According to r2SCAN meta-GGA, argutite (GeO2) (-1.5% isotropic strain within the (001) plane) has an energy difference ΔE with respect to the unstrained lattice of 6.590 meV atom⁻¹ and an average in-plane normal stress (+ tensile, − compressive) of -6.456 GPa.